| Crystal | Space group | Case | Theory | Remark | Result |
|---|---|---|---|---|---|
| 4H-silicon carbide | - | Cl-vacancy pair (Cl_C–Vac_Si), hk configuration, C(h) and Si(k) sites, total magnetic moment 2 μ_B for q = +1 and 1 μ_B for q = 0 | DD-r2SCAN + one-dimensional multiphonon theory with HSE06 coupling | the spin is unsure; from an extrapolated curve; other routes probably dominate; such values missed their lab check badly, and real capture can be far faster | direct MPE electron capture cross section at room temperature (initial charge +1) 3.2e-24 cm²; hole trapping cross-section at room temperature, direct multiphonon mechanism, trap charge 0 before capture 3.1e-23 cm² |
| anatase (titanium dioxide) | - | N atom occupying an O lattice site (N_O), net magnetization 1 μB (q = +2), 0 μB (q = +1), metastable geometry for q = +2 | DD-r2SCAN + one-dimensional multiphonon theory with HSE06 coupling | one charge is never the lowest (negative U); the host also self-traps holes; from an extrapolated curve; such values missed their lab check badly, and real capture can be far faster | hole trapping cross-section at room temperature, direct multiphonon mechanism, trap charge +1 before capture 2.7e-19 cm² |
| ordered Hf0.5Zr0.5O2 | #7 | Ta-H pair (Ta_Hf–H_i), net magnetization 1 μB (q = +1), 0 μB (q = 0), metastable geometry for q = +1 | r2SCAN + one-dimensional multiphonon theory with HSE06 coupling | one charge is never the lowest (negative U); one vibration describes it poorly; from an extrapolated curve; other routes probably dominate; such values missed their lab check badly, and real capture can be far faster | direct MPE electron capture cross section at room temperature (initial charge +1) 2.1e-15 cm² |
| cubic gallium arsenide | - | Ir atom occupying a Ga lattice site (Ir_Ga), overall spin moment 1 μB when the defect charge is +1, 2 μB when it is 0 | HISS + one-dimensional multiphonon theory with HSE06 coupling | the spin is unsure; from an extrapolated curve; other routes probably dominate; such values missed their lab check badly, and real capture can be far faster | hole trapping cross-section at room temperature, direct multiphonon mechanism, trap charge 0 before capture 2.6e-17 cm² |
| B4 zinc oxide | - | F-vacancy pair (F_O–Vac_Zn), overall spin moment 2 μB when the defect charge is +1, 1 μB when it is 0 | r2SCAN + one-dimensional multiphonon theory with HSE06 coupling | one charge would lose its carrier to a band; depends on the cell's size; such values missed their lab check badly, and real capture can be far faster | hole trapping cross-section at room temperature, direct multiphonon mechanism, trap charge 0 before capture 2.8e-18 cm² |
| α-quartz silica | #154 | C-vacancy pair (C_Si–Vac_O), net magnetization 0 μB (q = 0), 1 μB (q = -1), metastable geometry for q = -1 | HSE06 + one-dimensional multiphonon theory | from an extrapolated curve; such values missed their lab check badly, and real capture can be far faster | direct MPE electron capture cross section at room temperature (initial charge 0) 7.8e-19 cm²; direct MPE electron capture cross section at 150 K (initial charge 0) 6.1e-22 cm²; direct MPE electron capture cross section at 450 K (initial charge 0) 1.4e-17 cm²; direct multiphonon electron capture coefficient at room temperature for the defect in charge state 0 1.3e-11 cm³/s; thermal activation energy of σn near 300 K, electron capture at q = 0 0.21 eV |
| cubic magnesium oxide | #225 | N atom occupying an O lattice site (N_O), overall spin moment 2 μB when the defect charge is +1, 1 μB when it is 0 | r2SCAN + one-dimensional multiphonon theory with HSE06 coupling | from an extrapolated curve; such values missed their lab check badly, and real capture can be far faster | hole trapping cross-section at room temperature, direct multiphonon mechanism, trap charge 0 before capture 1.8e-15 cm² |
| c-boron arsenide | - | Mn atom occupying a B lattice site (Mn_B), overall spin moment 4 μB when the defect charge is 0, 5 μB when it is -1 | r2SCAN + one-dimensional multiphonon theory with HSE06 coupling | from an extrapolated curve; other routes probably dominate; such values missed their lab check badly, and real capture can be far faster | hole trapping cross-section at room temperature, direct multiphonon mechanism, trap charge -1 before capture 1.6e-21 cm² |
| hexagonal La2O3 | P-3m1 | N on O's site, net spin 1 μB at charge +2 and 0 μB at charge +1 | HSE06 + one-dimensional multiphonon theory | one charge is never the lowest (negative U); other routes probably dominate; depends on where the coupling is taken; such values missed their lab check badly, and real capture can be far faster | direct MPE electron capture cross section at room temperature (initial charge +2) 3.2e-23 cm²; direct MPE electron capture cross section at 450 K (initial charge +2) 1.4e-21 cm²; direct multiphonon electron capture coefficient at room temperature for the defect in charge state +2 3.7e-16 cm³/s; thermal activation energy of σn near 300 K, electron capture at q = +2 0.22 eV |
| β-silicon nitride | #176 | P-P pair (P_Si–P_Si), net magnetization 1 μB (q = +1), 0 μB (q = 0), metastable geometry for q = 0 | DD-r2SCAN + one-dimensional multiphonon theory with HSE06 coupling | one charge is never the lowest (negative U); depends on where the coupling is taken; such values missed their lab check badly, and real capture can be far faster | hole trapping cross-section at room temperature, direct multiphonon mechanism, trap charge 0 before capture 1.1e-22 cm² |
| monoclinic IGZO | #10 | Al-vacancy pair (Al_Ga–Vac_Zn), ordered cations, spin moment of 1 μB in the +1 charge state and 0 μB in the 0 charge state | DD-r2SCAN + one-dimensional multiphonon theory with HSE06 coupling | one charge is never the lowest (negative U); other routes probably dominate; such values missed their lab check badly, and real capture can be far faster | direct MPE electron capture cross section at room temperature (initial charge +1) 1.3e-15 cm² |
| monoclinic hafnium oxide | #14 | Sr-vacancy pair (Sr_Hf–Vac_O), O site in a shell of 3 Hf, mean radius 2.08 Å, charge states -1 and -2 with net moments of 1 μB and 0 μB respectively | HSE06 + one-dimensional multiphonon theory | other routes probably dominate; such values missed their lab check badly, and real capture can be far faster | direct MPE electron capture cross section at room temperature (initial charge -1) 5.8e-19 cm²; direct MPE electron capture cross section at 150 K (initial charge -1) 1.7e-19 cm²; direct MPE electron capture cross section at 450 K (initial charge -1) 9.5e-19 cm²; direct multiphonon electron capture coefficient at room temperature for the defect in charge state -1 5.4e-12 cm³/s; thermal activation energy of σn near 300 K, electron capture at q = -1 0.04 eV |
| sinoite (disilicon dinitride oxide) | - | Cu atom occupying a Si lattice site (Cu_Si), overall spin moment 1 μB when the defect charge is -2, 0 μB when it is -3 | DD-r2SCAN + one-dimensional multiphonon theory with HSE06 coupling | the repulsion is overstated; depends on where the coupling is taken; such values missed their lab check badly, and real capture can be far faster | direct MPE electron capture cross section at room temperature (initial charge -2) 1.3e-21 cm² |
| zircon (ZrSiO4) | - | Al atom occupying a Si lattice site (Al_Si), overall spin moment 1 μB when the defect charge is 0, 0 μB when it is -1 | DD-r2SCAN + one-dimensional multiphonon theory with HSE06 coupling | the same atoms are lower as another defect; the carrier changes its orbital on the way; from an extrapolated curve; near or past the s-wave limit, so it only shows fast capture; such values missed their lab check badly, and real capture can be far faster | hole trapping cross-section at room temperature, direct multiphonon mechanism, trap charge -1 before capture 2.8e-12 cm² |
| tetragonal hafnium silicate | #141 | Sc atom occupying a Hf lattice site (Sc_Hf), overall spin moment 2 μB when the defect charge is +1, 1 μB when it is 0 | HSE06 + one-dimensional multiphonon theory | the same atoms are lower as another defect; a real capture probably passes through an excited state; from an extrapolated curve; such values missed their lab check badly, and real capture can be far faster | hole trapping cross-section at room temperature, direct multiphonon mechanism, trap charge 0 before capture 1.3e-16 cm²; hole trapping cross-section at 150 K, direct multiphonon mechanism, trap charge 0 before capture 6.8e-18 cm²; hole trapping cross-section at 450 K, direct multiphonon mechanism, trap charge 0 before capture 5.3e-16 cm²; nonradiative hole capture coefficient at room temperature, direct multiphonon emission, for a centre initially in charge state 0 7.8e-10 cm³/s; Ea of the hole-capture cross-section σp(T) around 300 K (initial charge state q = 0) 0.10 eV |
| wurtzite BeO | P63mc | vacancy of O, net spin 0 μB at charge +2 and 1 μB at charge +1 | r2SCAN + one-dimensional multiphonon theory with HSE06 coupling | other routes probably dominate; such values missed their lab check badly, and real capture can be far faster | direct MPE electron capture cross section at room temperature (initial charge +2) 1.7e-23 cm² |